First-principles data

r2SCAN+rVV10 gives gold on the ruthenium site (Au_Ru) in RuIrCo in I4mm, no. 107 (1 in 9) a substitution energy of 0.81 eV.

DFT-r2SCAN predicts that tin on the indium site (Sn_In) in InPS2Se2 in P1, no. 1 (1 in 6) (remark: doubtful) has a substitution energy of 1.45 eV.

DFT-r2SCAN predicts that In substituting for Al in Mg2RhAl4Ge2 in C2/m (1 in 16) has a substitution energy of 0.88 eV.

DFT-r2SCAN predicts that hydrogen on the oxygen site (H_O) (site 7 of 9) in SrSiO3 in P-1, no. 2 (1 in 18) has a substitution energy of 7.32 eV.

DFT-PBEsol predicts that vanadium on the titanium site (6-fold site) in Ti3Fe4P4 in Immm, no. 71 (1 in 9) has a substitution energy of 1.26 eV.

DFT-r2SCAN predicts that oxygen on the nitrogen site (O_N) (site 2 of 2) in Hf2Ti3N4 in P-3m1, no. 164 (1 in 16) has a substitution energy of -1.50 eV.

DFT-r2SCAN gives S substituting for Se in chalcopyrite AgAlSe2 in I-42d (1 in 16) a substitution energy of -0.34 eV.

DFT-r2SCAN predicts that iodine on the selenium site (I_Se) (next to 2 Cd and 2 Mg) in MgCd2SeTe2 in P1, no. 1 (1 in 6) has a substitution energy of 1.49 eV.

DFT-PBEsol gives S substituting for Te (site 2 of 3) in Zn2SeTe in Cm (1 in 9) a substitution energy of -0.68 eV.

DFT-HSE06 predicts that tantalum on the hafnium site (Ta_Hf) in Hf2Zn in I4/mmm, no. 139 (1 in 18) has a substitution energy of 0.66 eV.

DFT (LDA) gives molybdenum on the niobium site (Mo_Nb) in LiNbO2 in R3m, no. 160 (1 in 13) (remark: doubtful: it includes the strain energy of another functional's geometry) a substitution energy of 3.13 eV.

BEEF-vdW gives gallium on the manganese site (Ga_Mn) in a sheet of VMn3Te8 (1 in 9) (remark: doubtful: it includes the strain energy of another functional's geometry) a substitution energy of 0.58 eV.

DFT-HSE06 gives sulfur on the iodine site (S_I) (site 1 of 3) in CsBe2I5 in C2, no. 5 (1 in 20) a substitution energy of 1.36 eV.

DFT-r2SCAN gives Au substituting for Mg in MgBeSi2P4 in I-4 (1 in 4) a substitution energy of 1.72 eV.

SevenNet-l3i5 (machine-learned potential) predicts that zinc on the gallium site (Zn_Ga) (14-fold site) in Ir3PtGa4 in P4/mmm, no. 123 (1 in 16) has a substitution energy of 0.11 eV.

optB88-vdW predicts that zinc on the germanium site (Zn_Ge) (site 3 of 3) in La2Pt3AgGe4 in C222, no. 21 (1 in 12) (remark: doubtful: it includes the strain energy of another functional's geometry) has a substitution energy of 0.46 eV.

DFT-PBEsol predicts that cobalt on the copper site (Co_Cu) in AuCu2Zn in Pmmm, no. 47 (1 in 16) has a substitution energy of 0.61 eV.

DFT-HSE06 gives silver on the tin site (Ag_Sn) in Ti2Sn in P6_3/mmc, no. 194 (1 in 12) (remark: doubtful) a substitution energy of 1.79 eV.

MACE-MPA-0 (machine-learned potential) predicts that chlorine on the bromine site (Cl_Br) in Cs2TlTiBr6 in I4/mmm, no. 139 (1 in 18) has a substitution energy of -0.40 eV.

SOGGA predicts that selenium on the bromine site (Se_Br) (4-fold site) in RbCu2Br3 in Cmcm, no. 63 (1 in 12) (remark: doubtful: it includes the strain energy of another functional's geometry) has a substitution energy of 0.61 eV.

r2SCAN+rVV10 predicts that Ni substituting for Ge (site 1 of 2) in Ge in P43212 (1 in 48) (remark: doubtful) has a substitution energy of 1.59 eV.

DFT-r2SCAN gives boron on the aluminum site (B_Al) (site 3 of 3) in In4GaAl3N8 in P3m1, no. 156 (1 in 9) a substitution energy of 3.69 eV.

HSE06+D3(BJ) predicts that lutetium on the hafnium site (Lu_Hf) (next to 4 S, 1 Se and 1 Te) in Hf5S6Se2Te2 in Cm, no. 8 (1 in 10) (remark: doubtful) has a substitution energy of -0.41 eV.

vdW-DF3-opt1 predicts that Pb substituting for Li (site 1 of 2) in Li2ZnGeSe4 in Pc (1 in 8) (remark: doubtful: it includes the strain energy of another functional's geometry) has a substitution energy of 2.47 eV.

DFT-HSE06 predicts that tin on the indium site (Sn_In) (site 5 of 8) in In8PAs7 in Cm, no. 8 (1 in 16) (remark: doubtful) has a substitution energy of 1.25 eV.

DFT-PBEsol predicts that manganese on the iron site (Mn_Fe) in Ta3FeS6 in P6_322, no. 182 (1 in 4) has a substitution energy of -0.17 eV.

rev-vdW-DF2 gives Ir substituting for Ta in Ta2PdS6 in C2/m (1 in 6) (remark: doubtful: it includes the strain energy of another functional's geometry) a substitution energy of 3.65 eV.

rVV10 predicts that bromine on the tellurium site (Br_Te) (site 3 of 3) in Mo4S2Se3Te3 in P1, no. 1 (1 in 6) (remark: doubtful: it relaxed to a cell whose proportions differ from the given one's by over 8%) has a substitution energy of 0.16 eV.

DFT (LDA) predicts that bromine on the selenium site (Br_Se) (3-fold site) in Sb8Se3 in C2/m, no. 12 (1 in 9) (remark: doubtful: it includes the strain energy of another functional's geometry) has a substitution energy of -0.20 eV.

HSE06+D3(BJ) gives chlorine on the sulfur site (Cl_S) (site 1 of 2) in Pt2S2SeTe in P2_1/m, no. 11 (1 in 8) (remark: doubtful: it includes the strain energy of another functional's geometry) a substitution energy of 0.72 eV.

DFT-r2SCAN predicts that chromium on the aluminum site (Cr_Al) in Heusler TaCo2Al (1 in 8) has a substitution energy of 1.55 eV.

r2SCAN+rVV10 predicts that Mg substituting for Co in Co2ZrSi2 in I4/mmm (1 in 10) has a substitution energy of 2.28 eV.